Within r2SCAN+rVV10, the (001) surface of r-TiAl2 (6.0 Å film) is found to have a density of states N(E) averaged over approximately EF ± 0.2 eV of 0.390 states/eV per atom. Neutral Pd_Bi in Bi2Pd in Fm-3m, #225 (24-atom cell) was studied in MS-B86bl, where its density of states N(E) averaged over approximately EF ± 0.4 eV equals 0.475 states/eV per atom. A neutral O vacancy in Sr3InO in Pmma (30-atom cell) was studied in r2SCAN, where its average nearest-neighbor outward relaxation at the defect site equals 0.230 Å and its greatest distance moved by any host atom equals 0.253 Å. Nb3Rh in P4/mmm was studied in r2SCAN, where its lattice constant a equals 4.533 Å and its lattice parameter c equals 3.271 Å. Ag4GeSb3Te8 in R-3m was studied in LDA, where its enthalpy of formation equals -0.07 eV per atom. Within PBEsol, LiAuH2 in R-3m, #166 is found to have a compression modulus of 43 GPa. Within r2SCAN, neutral P_Ga (next to 1 N) in Ga2Al2NP3 in P3m1, #156 (32-atom cell, from the pure elements) (remark: doubtful) is found to have a formation energy E_f of 2.42 eV. Within N12-SX, GaAl4P4As in Imm2 (remark: doubtful) is found to have an electron band mass of 0.33 mₑ. Within TASK, Au_Zn in Sc3ZnAl3Si2 in P-62m, #189 (16.7% Au) is found to have a density of states N(E) averaged over approximately EF ± 0.4 eV of 0.412 states/eV per atom. Pb3SnS3Se in R3m, #160 was studied in PET-OMAD-S (machine-learned potential), where its compression modulus equals 53 GPa. The (010) surface of Y2ScAu in Imm2, #44 (12.7 Å film) was studied in PBEsol, where its γ_surf equals 1.07 J/m^2. Lu4Sc2IrO12 in P1 was studied in HSE06, where its volumetric mass density equals 8.317 g/cm3, its average nearest-neighbor distance equals 2.027 Å, its lattice constant a equals 6.200 Å, its lattice constant b equals 6.241 Å, its lattice parameter c equals 6.309 Å and its average distance from Sc to its 6 nearest neighbors equals 2.155 Å. Within PBEsol, the (110) surface of Rb2PtH6 in Fm-3m, #225 (6.0 Å film) is found to have an IP of 5.36 eV. Within PBEsol, neutral V_F (next to 2 Y) in NaLiY2F8 in Cmcm, #63 (24-atom cell) is found to have a calculated largest gap near EF of 5.396 eV and a calculated HOMO-LUMO energy gap ΔEHL of 0.440 eV. Br substituting for P (site 2 of 5) in BeP2 in C2/c (1 in 32) was studied in mBEEF (remark: doubtful: it includes the strain energy of another functional's geometry), where its substitution energy equals 2.37 eV. The (100) surface of NaLiZnO2 in C2/m (15.8 Å film) was studied in HSE06, where its calculated smallest valence-to-conduction band gap at the same k-point equals 3.393 eV. Within mBEEF, the (100) surface of RbLi2F3 in Immm, #71 (7.7 Å film) (remark: doubtful: it includes the strain energy of another functional's geometry) is found to have a γ_surf of 0.45 J/m^2. Within HSE06, Sr3Ca2Al5Sn in P-6m2, #187 is found to have a density of states N(E) averaged over approximately EF ± 0.4 eV of 0.321 states/eV per atom. Within PBEsol, a (10-10) film of Ca2Pd4InSn (about 8 Å thick, with Sr for the outermost Ca) is found to have an E_vac − EF of 3.26 eV. Within HSE06, Cd_Ga in Y3Pd4Ga4 in C2/m, #12 (1 in 12) (remark: doubtful: it includes the strain energy of another functional's geometry) is found to have a substitution energy of 0.88 eV. Neutral V_S (next to 3 Cd and 1 Zn) in Cd3ZnS3Se in Amm2, #38 (32-atom cell, from the pure elements) was studied in PBEsol, where its formation energy E_f equals 2.17 eV. Ir_Al in NiAs-type aluminium phosphide (2.78% Ir) was studied in LDA (remark: doubtful), where its density of states N(E) averaged over approximately EF ± 0.4 eV equals 0.206 states/eV per atom. Within HSE06+D3(BJ), P_S in YCu2Sb2S2O4 in I4/mmm, #139 (1 in 8) is found to have a density of states N(E) averaged over approximately EF ± 0.4 eV of 0.158 states/eV per atom. Within PBEsol, Rh2AgGa2 in P4/mbm is found to have a density of states N(E) averaged over approximately EF ± 0.2 eV of 0.380 states/eV per atom, an arithmetic mean of the Voigt and Reuss shear moduli of 56.82 GPa, an E_Hill of 153.9 GPa, an elastic constant C11 of 232.9 GPa, an elastic constant C12 of 157.3 GPa and an elastic constant C13 of 129.2 GPa. Neutral V_Sb (site 1 of 2) in Sr8Sb5S in I-4, #82 (28-atom cell) was studied in r2SCAN, where its average nearest-neighbor outward relaxation at the defect site equals 0.119 Å and its greatest distance moved by any host atom equals 0.205 Å. Within r2SCAN, the (111) surface of Pt3In8Ga in Pm-3m, #221 (3.7 Å film) is found to have a γ_surf of 0.74 J/m^2. Within r2SCAN+SOC, Ti2InN MAX phase is found to have a density of states N(E) averaged over approximately EF ± 0.4 eV of 0.512 states/eV per atom. Within HSE06, Sr_Ba in BaPtPdAl2 in Cmme, #67 (1 in 6) is found to have a density of states N(E) averaged over approximately EF ± 0.4 eV of 0.474 states/eV per atom. Rb2SnBr5Cl in I4mm, #107 was studied in PBEsol, where its electron band mass equals 0.32 mₑ. A neutral Ag vacancy (site 1 of 2) in Ag2SnSbTe4 in P2/m (32-atom cell, from the pure elements) was studied in HSE06 (remark: doubtful: it includes the strain energy of another functional's geometry), where its formation energy E_f equals 0.22 eV. Within r2SCAN, In_Hf in SrCaHf2O6 in Imm2, #44 (1 in 6) is found to have a total spin magnetic moment of the cell of 1 Bohr magnetons and a largest local magnetic moment (spin contribution) of 0.143 Bohr magnetons. Within PBEsol, Ir_Co in TaRuCoAl in F-43m, #216 (1 in 8) is found to have a lattice constant a of 6.045 Å, an average nearest-neighbor distance at the 8-coordinate dopant site of 2.662 Å and a ΔV/V (per-atom volumes) of 1.042 %.